Simulation summary

Q: What does r2SCAN give for HgBe2F6 (#15)?
A: The magnetic moment is 0.00 μB per atom.

Task: estimate the PBEsol result for CaAgCd (#62) (wavelength: 350, thickness: 10).
Answer: yellowness b* 3, chroma C* 4, share of sunlight that a flat surface absorbs 27 %, transmittance of daylight through a film 10 nm thick 35 %, width of the hyperbolic range of photon energy 0.00 eV and contrast of the reflectance between polarisations at 350 nm 3 points

Task: estimate the r²SCAN+rVV10 with independent particles and r²SCAN+rVV10's gap, at 1550 nm result for YScCl3 (#12) (gap: own, wavelength: 1550, thickness: 500).
Answer: refractive index at 1550 nm, if that lies below the direct gap 3.27 and birefringence at 1550 nm, if that lies below the direct gap 0.295

Q: What does r2SCAN give for Cu3VTe3Se (#160)?
A: The static dielectric constant is 10.2.

Task: estimate the G0W0 with spin-orbit coupling result for Na2ZrTeO6 (#14).
Answer: calculated band gap 5.43 eV

Task: estimate the r²SCAN+rVV10 result for SrS4O13 (C2/c).
Answer: formation energy -1.62 eV per atom

Q: What does r²SCAN with independent particles and HSE06's gap, at 589 nm give for Ba2SnP2F2 (#115) (gap: HSE06, wavelength: 589, thickness: 500)?
A: The refractive index at 589 nm is 2.82 and the birefringence at 589 nm is 0.062.

In experiments on NiHg4 (Im-3m), the formation enthalpy is -2.4 kcal/mol, or -0.0208 eV/atom.
Q: What does r2SCAN give for NiHg4 (#229)?
A: The formation energy is -0.01 eV per atom.

Q: What does HSE06+D3 give for KLi2(CO3)F (P6322)?
A: The formation energy is -2.27 eV per atom.

Task: estimate the r2SCAN result for NaCaBO3 (#189) (remark: without LO-TO splitting).
Answer: highest zone-center phonon 1333 cm⁻¹

Task: estimate the r2SCAN result for LuRh3C (Pm-3m).
Answer: share of sunlight that a flat surface absorbs 47 %, plasmonic quality −ε1/ε2 at 450 nm 0.03, reflectance at 450 nm 52 % and contrast of the reflectance between polarisations at 450 nm 0 points

Q: What does r2SCAN give for YReC2 (#194)?
A: The magnetic moment is 0.00 μB per atom.

Q: What does r²SCAN, of the electrons alone, at long wavelengths give for Co3RhP8 (#1)?
A: The refractive index is 4.635 and the birefringence is 0.183.

Task: estimate the r²SCAN+rVV10 result for Pb2HfS4 (#64).
Answer: magnetic moment 0.00 μB per atom

Q: What does r2SCAN give for Li8TeO6 (R-3)?
A: The electron effective mass is 1.05 electron masses.

Task: estimate the HSE06 result for Bi4SnTe7 (#164).
Answer: calculated band gap 0.81 eV

Q: What does r2SCAN give for Pd5InSi (#123)?
A: The phonon-limited resistivity at 300 K is 7.7 μΩ cm.

Task: estimate the r²SCAN+rVV10 result for LiBi2Sb (#123).
Answer: formation energy -0.13 eV per atom

Task: estimate the PBEsol result for MoCrB (#69).
Answer: formation energy -0.29 eV per atom

Q: What does a calculation of masses (PBEsol's bands fitted to HSE06's, without spin-orbit coupling) give for TlBa2NbO6 (#225) (carriers: electrons)?
A: The electron mass in HSE06, in the lightest direction is 0.34 mₑ, the electron mass in HSE06, in the heaviest direction is 0.34 mₑ, the density-of-states mass of the electrons in HSE06 is 0.70 mₑ, the assured density-of-states mass of the electrons in HSE06 is 0.70 mₑ, the complexity factor of the electrons in HSE06 is 2.9 and the assured complexity factor of the electrons in HSE06 is 2.9.

Q: What does r2SCAN give for CsPd2H (#227)?
A: The volume is 18.8 Å³ per atom.

Q: What does r2SCAN give for Mg2Ti4C3O3 (Pmma)?
A: The formation energy is -1.93 eV per atom.

Task: estimate the anisotropic Eliashberg theory in PBEsol result for NaSn2Sb2 (#166).
Answer: superconducting temperature by anisotropic Eliashberg theory 3.7 K

Task: estimate the Boltzmann equation in r²SCAN result for SrUO4 (#166) (temperature: 300).
Answer: mean lattice thermal conductivity at 300 K by the Boltzmann equation in r2SCAN 8.39 W/(m K) and share of the lattice thermal conductivity that is tunnelling between modes at 300 K by the Boltzmann equation in r2SCAN 3 %